Ba₂PdGe in R3m by GGA-PBEsol => electron-phonon resistivity at 300 K 62 uOhm cm
AgAl₅ in P-1 by GGA-PBEsol => electron-phonon resistivity at 300 K 6 uOhm cm